Calculated properties

Q: What does r²SCAN give for an O atom (bonded to 2 In and 1 Zn; 3.03 Å from the defect) at an O vacancy holding one H (charge +1; as H on metal; the missing O was bonded to 2 In and 1 Ga; nearest metals Ga at 1.8 Å, In at 2.0 Å, In at 2.4 Å, Zn at 3.2 Å and Zn at 3.3 Å) in InGaZnO4 (amorphous, quench rate = 3 K/ps) (remark: such values missed their lab check; a learned potential made the glass)?
A: The C_Q(¹⁷O) is 5.83 MHz and the electric field gradient asymmetry parameter is 0.65.